SSnY2 (space group R-3m, #166) by LDA → average volume per atom 23.2 Å^3/atom
Cd4MgTe5 (space group R-3m, #166) by PET-OMAD-S (machine-learned potential) (remark: without LO-TO splitting) → highest phonon wavenumber at q = 0 (without LO–TO splitting) 209 1/cm